1. CuGaSSe (Cc, No. 9), neutral sulfur-site vacancy, +0.75% biaxial strain in the (001) plane ({001} in the parent tetragonal cell), 32-atom supercell, referenced to the pure elements: SevenNet-l3i5 (machine-learned potential) energy of formation 2.51 eV
2. GeSi3 (R3m), neutral Si-on-Ge antisite, 28-atom cell, Si-rich: SevenNet-0 (machine-learned potential) energy of formation -0.01 eV